Simulation summary

VS₂ (P3̄m1, trigonal); HSE06+D3(BJ); DOS within ~0.4 eV of E_F: 0.436 states/eV per atom
BiGa₂CoLa (P4/mmm, tetragonal); HSEsol; DOS within ~0.4 eV of E_F: 0.461 states/eV per atom; G_Hill: 30.87 GPa; Young's modulus (Voigt–Reuss–Hill average): 82.10 GPa; single-crystal elastic constant C11: 164.2 GPa; single-crystal elastic constant C12: 56.57 GPa; single-crystal elastic constant C13: 37.01 GPa
NiCuAg₂ (Cmmm, orthorhombic), m/n superlattice, m = 1, n = 1; WC; DOS within ~0.4 eV of E_F: 0.685 states/eV per atom
Nb2RuCo3 (R-3m); r2SCAN; DOS within ~0.4 eV of E_F: 1.365 states/eV per atom
Ni₂Co₂ZrMg (Imm2, orthorhombic), m/n superlattice, m = 1, n = 1; HLE17; DOS within ~0.4 eV of E_F: 0.753 states/eV per atom; spin polarization P close to the Fermi level: -45.09 %; largest local spin magnetic moment μ_spin: 1.253 Bohr magnetons
FeWLa (Imma, orthorhombic); r2SCAN; DOS within ~0.4 eV of E_F: 1.031 states/eV per atom
La2Au8InAg (P-4m2), 1 + 1 superlattice; mTASK; DOS within ~0.4 eV of E_F: 0.395 states/eV per atom
LuLaBaO₂ (Pmmn, orthorhombic), m/n superlattice, m = 2, n = 2; SOGGA; DOS within ~0.4 eV of E_F: 0.829 states/eV per atom
AlAgPd₂ (P4/mmm, tetragonal); PBEsol; DOS within ~0.4 eV of E_F: 0.290 states/eV per atom
AgAuIn4 (P-6m2), 1 + 1 superlattice; PBEsol; DOS within ~0.4 eV of E_F: 0.339 states/eV per atom; highest zone-center phonon frequency of the computed cell: 155.6 cm^-1
GaNiFe₂ inverse Heusler alloy; MS-PBEl; DOS within ~0.4 eV of E_F: 0.511 states/eV per atom; spin polarization P close to the Fermi level: -9.92 %; largest local spin magnetic moment μ_spin: 2.744 Bohr magnetons
Mo₂AsP (Pmm2, orthorhombic), m/n superlattice, m = 4, n = 4; PBEsol; DOS within ~0.4 eV of E_F: 0.444 states/eV per atom
Cu₄PbCaO₆ (Pmm2, orthorhombic), m/n superlattice, m = 1, n = 1; PBEsol; DOS within ~0.4 eV of E_F: 0.314 states/eV per atom; G_Hill: 24.28 GPa; Young's modulus (Voigt–Reuss–Hill average): 65.27 GPa; highest zone-center phonon frequency of the computed cell: 616.8 cm^-1; VRH Poisson's ratio: 0.344; longitudinal sound speed in the polycrystalline material: 4.004 km/s
Ba₄GeP (P4/mmm, tetragonal); HSEsol; DOS within ~0.4 eV of E_F: 0.464 states/eV per atom
Zn₄Cu₂La₂SiGe (Pmm2, orthorhombic), m/n superlattice, m = 1, n = 1; AM05; DOS within ~0.4 eV of E_F: 0.382 states/eV per atom
Co2CuSn (Amm2); vdW-DF-cx; DOS within ~0.4 eV of E_F: 1.187 states/eV per atom; spin polarization P close to the Fermi level: -36.19 %; largest local spin magnetic moment μ_spin: 0.984 Bohr magnetons
NbTaAl (P63/mmc); WC; DOS within ~0.4 eV of E_F: 0.733 states/eV per atom
Al₂Pd (Fm3̄m, cubic); HSE06; DOS within ~0.4 eV of E_F: 0.327 states/eV per atom
TiCu2Al (P4/mmm); WC; DOS within ~0.4 eV of E_F: 0.610 states/eV per atom; spin polarization P close to the Fermi level: 3.78 %; largest local spin magnetic moment μ_spin: 0.539 Bohr magnetons
Pd₂Pt₂SiGe (P4/nmm, tetragonal), m/n superlattice, m = 2, n = 2; PBEsol; DOS within ~0.4 eV of E_F: 0.207 states/eV per atom
Ba2AgAuIn (Pmmm), 1 + 1 superlattice; r2SCAN; DOS within ~0.4 eV of E_F: 0.578 states/eV per atom
LaYCd6 (P4/mmm), 3 + 3 superlattice; HISS (remark: doubtful: the k-mesh, or the interpolation on it, may be too coarse); DOS within ~0.4 eV of E_F: 0.300 states/eV per atom
CdNb₂Zr (P4₂/mmc, tetragonal); rVV10; DOS within ~0.4 eV of E_F: 1.200 states/eV per atom
InFe₂S₂ (I4/mmm, tetragonal); LDA; DOS within ~0.4 eV of E_F: 0.430 states/eV per atom
ScNiGa (Imma); HSE06; DOS within ~0.4 eV of E_F: 0.449 states/eV per atom
WMoBC₂ (Imm2, orthorhombic), m/n superlattice, m = 1, n = 1; optPBE-vdW; DOS within ~0.4 eV of E_F: 0.480 states/eV per atom
Zn2VSe2S2 (C2), 1 + 1 superlattice; r2SCAN; DOS within ~0.4 eV of E_F: 0.249 states/eV per atom; spin polarization P close to the Fermi level: 99.66 %; largest local spin magnetic moment μ_spin: 1.174 Bohr magnetons
orthorhombic Cu₃Ge; r2SCAN; DOS within ~0.4 eV of E_F: 0.262 states/eV per atom
Ir₄Ti₄LuGd (P4/nmm, tetragonal), m/n superlattice, m = 2, n = 2; HSE06; DOS within ~0.4 eV of E_F: 0.589 states/eV per atom; spin polarization P close to the Fermi level: 2.61 %; largest local spin magnetic moment μ_spin: 7.343 Bohr magnetons
FeNi2 (P-3m1); LDA; DOS within ~0.4 eV of E_F: 1.187 states/eV per atom; spin polarization P close to the Fermi level: -33.36 %; largest local spin magnetic moment μ_spin: 2.400 Bohr magnetons
InHf₂N (R3̄m, rhombohedral); r2SCAN; DOS within ~0.4 eV of E_F: 0.358 states/eV per atom
Ni₂CoFeZr₂Hf₂ (Amm2, orthorhombic), m/n superlattice, m = 1, n = 1; PBEsol; DOS within ~0.4 eV of E_F: 0.857 states/eV per atom